Simulation summary

NiCu5Al2 (space group P4/mmm, no. 123) was studied in r2SCAN meta-GGA, where its resistivity–mean free path product along the worst axis equals 9.01 ×10⁻¹⁶ Ω m².
Within r²SCAN shifted to the HSE06 gap, Ba4GaIr2O10 (space group Cmc21, no. 36) is found to have a long-wavelength index of refraction of 2.62, a high-frequency dielectric constant ε_∞ of 6.87, a real refractive index (589 nm) of 1.90, a zero-frequency electronic birefringence Δn(0) of 0.372, a birefringence at 589 nm of 0.660 and a direct-transition absorption onset at α = 1 × 10⁴ cm⁻¹ of 1.27 eV.